1. amorphous mixed oxide of indium, gallium and zinc in the atomic proportions 1:4:1, O atom (bonded to 3 Ga; to 3 Ga and 1 Zn without the defect; 2.40 Å from the defect) at an O vacancy (charge +2; the missing O was bonded to 3 Ga; nearest metals Ga at 1.6 Å, Ga at 2.3 Å, Ga at 3.0 Å, Ga at 3.2 Å and Ga at 3.3 Å): LAK on r2SCAN geometries (remark: such values missed their lab check; a learned potential made the glass; includes a lasting rearrangement of the glass) ¹⁷O quadrupole coupling C_Q (eQV_zz/h) 5.61 MHz
2. amorphous mixed oxide of indium, gallium and zinc in the atomic proportions 1:1:2, O atom (bonded to 1 In and 2 Zn; to 2 In and 1 Zn without the defect; 3.78 Å from the defect) at interstitial H (charge +1; as a hydroxyl; nearest metals Zn at 2.4 Å, Zn at 2.4 Å, Zn at 2.5 Å, In at 2.7 Å and Zn at 2.8 Å): r²SCAN (remark: such values missed their lab check; a learned potential made the glass; includes a lasting rearrangement of the glass) ¹⁷O quadrupole coupling C_Q (eQV_zz/h) 4.33 MHz, quadrupolar asymmetry parameter η_Q 0.81
3. amorphous gallium-zinc oxide (1:5 Ga:Zn), O atom (bonded to 1 Ga and 2 Zn; to 1 Ga and 3 Zn without the defect; 1.54 Å from the defect) at interstitial H (charge -1; as a hydroxyl; nearest metals Ga at 2.2 Å, Ga at 2.5 Å, Zn at 2.6 Å, Zn at 2.6 Å and Zn at 2.9 Å): HSE06 on r2SCAN geometries (remark: such values missed their lab check; a learned potential made the glass; it may ionize in a larger cell; metals trap two of the electrons, and in HSE06 such forms are almost never as stable as charge +1) ¹⁷O quadrupole coupling C_Q (eQV_zz/h) -3.65 MHz
4. amorphous In-Ga-Zn oxide (In:Ga:Zn = 3:2:1), O atom (of a hydroxyl; neighbours Zn at 2.08 Å (which has 4 O), In at 2.15 Å (6 O), In at 2.32 Å (6 O); H at 0.999 Å; 1.0 Å from the defect) at interstitial H (charge +1; as a hydroxyl; nearest metals In at 2.5 Å, Zn at 2.5 Å, Zn at 2.8 Å, In at 2.9 Å and In at 3.0 Å): HSE06 on r2SCAN geometries (remark: such values missed their lab check; a learned potential made the glass; the sign means little, as η is near 1) ¹⁷O quadrupole coupling C_Q (eQV_zz/h) 4.62 MHz, quadrupolar asymmetry parameter η_Q 0.93
5. amorphous gallium-zinc oxide (2:1 Ga:Zn), O atom (bonded to 1 Ga and 2 Zn; 3.37 Å from the defect) at interstitial H (charge +1; as a hydroxyl; nearest metals Ga at 2.3 Å, Ga at 2.4 Å, Ga at 2.6 Å, Zn at 2.6 Å and Zn at 3.0 Å): r²SCAN (remark: such values missed their lab check; a learned potential made the glass) ¹⁷O quadrupole coupling C_Q (eQV_zz/h) 4.43 MHz, quadrupolar asymmetry parameter η_Q 0.63
6. amorphous indium-gallium oxide (2:1 In:Ga), O atom (bonded to 2 In and 1 Ga; 1.98 Å from the defect) at interstitial H (charge +1; as a hydroxyl; nearest metals In at 2.5 Å, In at 2.7 Å, Ga at 2.7 Å, In at 2.7 Å and In at 2.9 Å): LAK on r2SCAN geometries (remark: such values missed their lab check; a learned potential made the glass) ¹⁷O quadrupole coupling C_Q (eQV_zz/h) 3.50 MHz
7. amorphous indium-zinc oxide (1:2 In:Zn), O atom (bonded to 2 In and 2 Zn; 2.85 Å from the defect) (the lower in coupling of 2 such) at an O vacancy with two H 4.1 and 4.2 Å away (charge 0; as two H on metals; the missing O was bonded to 4 In; the metals nearest to the vacant site are In at 2.3 Å, In at 2.6 Å, In at 2.6 Å, In at 2.8 Å and Zn at 3.0 Å): LAK on r2SCAN geometries (remark: such values missed their lab check; a learned potential made the glass) ¹⁷O quadrupole coupling C_Q (eQV_zz/h) 2.02 MHz
8. amorphous In-Ga oxide (In:Ga = 1:5), O atom (neighbours Ga at 1.83 Å (which has 3 O), Ga at 1.90 Å (4 O), In at 2.15 Å (5 O); 3.0 Å from the defect) at an O vacancy holding one H (charge +1; as H on metal; the missing O was bonded to 3 Ga; nearest metals Ga at 1.9 Å, Ga at 2.2 Å, Ga at 2.5 Å, Ga at 3.4 Å and Ga at 3.4 Å): r²SCAN (remark: such values missed their lab check; a learned potential made the glass; includes a lasting rearrangement of the glass) ¹⁷O quadrupole coupling C_Q (eQV_zz/h) 4.37 MHz, quadrupolar asymmetry parameter η_Q 0.68
9. amorphous mixed oxide of indium, gallium and zinc in the atomic proportions 2:3:1, O atom (bonded to 1 In, 2 Ga and 1 Zn at 1.98 to 2.12 Å), quenched structure 6, no defects: r2SCAN with semicore states (remark: such values missed their lab check; a learned potential made the glass) ¹⁷O quadrupole coupling C_Q (eQV_zz/h) -1.36 MHz
10. amorphous Ga₂O₃, O atom (bonded to 3 Ga; 3.04 Å from the defect) at an O vacancy (charge 0; the missing O was bonded to 2 Ga; nearest metals Ga at 1.4 Å, Ga at 1.6 Å, Ga at 2.7 Å, Ga at 3.6 Å and Ga at 3.6 Å): LAK on r2SCAN geometries (remark: such values missed their lab check; a learned potential made the glass) ¹⁷O quadrupole coupling C_Q (eQV_zz/h) 6.27 MHz
11. amorphous mixed oxide of indium, gallium and zinc in the atomic proportions 5:1:6, O atom (bonded to 2 In and 2 Zn; 2.86 Å from the defect) at an O vacancy with one H 3.2 Å away (charge -1; as H on metal; the missing O was bonded to 1 In, 1 Ga and 1 Zn; the metals nearest to the vacant site are In at 1.7 Å, In at 2.0 Å, In at 2.3 Å, Zn at 2.3 Å and Zn at 3.7 Å): r²SCAN (remark: such values missed their lab check; a learned potential made the glass; the structure isn't a minimum in HSE06; metals trap two of the electrons, and in HSE06 such forms are almost never as stable as charge +1) ¹⁷O quadrupole coupling C_Q (eQV_zz/h) 4.55 MHz, quadrupolar asymmetry parameter η_Q 0.37
12. amorphous In-Zn oxide (In:Zn = 1:1), O atom (bonded to 2 In and 2 Zn; 1.84 Å from the defect) at interstitial H (charge +1; as a hydroxyl; nearest metals In at 2.4 Å, Zn at 2.4 Å, In at 2.7 Å, Zn at 2.7 Å and In at 2.7 Å): HSE06 on r2SCAN geometries (remark: such values missed their lab check; a learned potential made the glass) ¹⁷O quadrupole coupling C_Q (eQV_zz/h) -2.80 MHz